Calculated properties

Crystal	Case	Functional	Remark	Ru 3d5/2 binding energy shift relative to the substrate peak [eV]
clean RuAl(110) slab	surface Ru atom (bonded to 6 Al and 4 Ru, and to Cl of the adsorbate; 0.1 Å above the adsorbate-free surface's top heavy atom; one of 2 alike) beside reacted SiCl2 (split into ClSi (on Al and Ru) and Cl (on Al and Ru)), 1.00 nm⁻² coverage	RPBE ΔSCF on r2SCAN+rVV10 geometries	its lab check passed, but had no case like this; other products may be lower	-0.02